DFT results

Task: estimate the LAK result for TiWAl₆ (#12).
Answer: density of states within about 0.2 eV of the Fermi energy 0.181 states/eV per atom

Task: estimate the DFT-PBE result for RuNi₂AgAl₄ (#166) ((0001) in-plane biaxial strain of +3.6%, no out-of-plane cell relaxation).
Answer: density of states within about 0.2 eV of the Fermi energy 0.339 states/eV per atom, strain energy E_s 35.65 meV per atom and average of the two in-plane principal stresses (tension taken as positive) 10.84 GPa

Q: What does revTPSS give for YSi2 (P6/mmm)?
A: The density of states within about 0.2 eV of the Fermi energy is 0.600 states/eV per atom and the avg. Fermi velocity v_F is 6.833 10⁵ m/s.

Q: What does vdW-DF give for TiNbAl₆ (#12) (external pressure of 8 GPa)?
A: The density of states within about 0.2 eV of the Fermi energy is 0.330 states/eV per atom.

Task: estimate the DFT-PBE result for PdNiSi₂ (#26).
Answer: density of states within about 0.2 eV of the Fermi energy 0.276 states/eV per atom

Task: estimate the revTPSS result for Pb₂NbZrO₆ (#123).
Answer: density of states within about 0.2 eV of the Fermi energy 0.437 states/eV per atom

Q: What does DFT-PBEsol give for BaFe₂ZrO₆ (#123)?
A: The density of states within about 0.2 eV of the Fermi energy is 0.529 states/eV per atom and the DOS spin polarization near E_F is -55.82 %.

Task: estimate the DFT-PBE result for Ir₂PtRuSi₄ (#6).
Answer: density of states within about 0.2 eV of the Fermi energy 0.334 states/eV per atom

Q: What does PW91 give for titanium aluminide (#187)?
A: The density of states within about 0.2 eV of the Fermi energy is 1.219 states/eV per atom and the avg. Fermi velocity v_F is 2.965 10⁵ m/s.

Q: What does DFT-PBEsol give for TaMo₃As₄ (#187)?
A: The density of states within about 0.2 eV of the Fermi energy is 0.390 states/eV per atom.

Task: estimate the DFT-PBE result for CSi₃ (#115) (applied [100]–[001] shear of +0.75%).
Answer: density of states within about 0.2 eV of the Fermi energy 0.113 states/eV per atom, strain energy E_s 0.283 meV per atom and stress in shear 0.804 GPa

Q: What does DFT-r2SCAN give for CaF2-type cobalt disilicide?
A: The density of states within about 0.2 eV of the Fermi energy is 0.321 states/eV per atom and the avg. Fermi velocity v_F is 7.911 10⁵ m/s.